[Boltzmann equation in r²SCAN] Sm2InTe (space group Cmcm) (remark: without scattering by electrons; metallic, and in good metals electrons carry most of the heat; the lattice part leaves out scattering by electrons, so may be too high): ratio of κL in the most conductive direction to that in the least conductive at 300 K (Boltzmann transport, r²SCAN) = 2.12, lattice contribution to the thermal conductivity along the least conducting axis at 300 K, calculated by solving the BTE with the r²SCAN functional = 3.78 W/(m K), average lattice thermal conductivity at 300 K (r2SCAN) = 6.5 W/(m K)
[HSE06+D3] TlBiS2 (space group R-3m): heat of formation = -0.46 eV per atom
[r2SCAN] ScInTe3 (space group Cmc2_1): net magnetization = 0.00 μB per atom
[r2SCAN] Hf4BN2 (space group Cmcm): resistivity ρ at 300 K = 47.3 μΩ·cm